a regular As-As bond with added O near the interface of Al2O3 on As-terminated In0.5Ga0.5As(001) (1.2 Å beneath the top (001) surface of In0.5Ga0.5As, As-terminated, in contact with Al2O3, interface 1) was studied in TASK (remark: one site in one model; shallow levels aren't counted; the passivant doesn't stay bonded at the defect; the defect moves or rebonds away from this site), where its stable charge from the valence band maximum to the conduction band minimum of In0.5Ga0.5As equals -2 e.